DFT results

Calculations on hexagonal BaTcO3 with PET-OMat corrected by r²SCAN, by classical dynamics yield a mean linear thermal expansion from 300 K to 1200 K in dynamics under a potential corrected by DFT of 10.6 10⁻⁶/K.